Q: What does vdW-DF3-opt1 give for AgNb2B6 (silver niobium boride) (P6/mmm) (remark: doubtful: it includes the strain energy of another functional's geometry)?
A: The formation energy from the elements is -0.23 eV atom⁻¹.

Q: What does LDA give for TaF4 (tantalum fluoride) (I4/mmm) (remark: without LO-TO splitting)?
A: The highest-frequency Γ mode without LO–TO splitting is 624 cm-1.

Q: What does mBJ give for MgGa2PbN4 (magnesium gallium lead nitride) (Pmm2)?
A: The electron band mass is 0.20 m_e.

Q: What does PBEsol give for WC-type WN?
A: The stiffness matrix element C33 is 749.0 GPa, the stiffness matrix element C44 is 127.4 GPa, the ν (Hill average) is 0.307, the polycrystalline longitudinal sound velocity is 6.309 km s⁻¹, the polycrystalline transverse sound velocity is 3.331 km s⁻¹ and the Debye temperature derived from elastic moduli is 512.9 K.